DFT results

[HSE06 hybrid DFT] MgZnIn4Si2N8 (Amm2) (remark: doubtful: it includes the strain energy of another functional's geometry): alloy formation enthalpy from the I4̄2m parent compounds MgIn₂SiN₄ and ZnIn₂SiN₄ = 0.335 meV/atom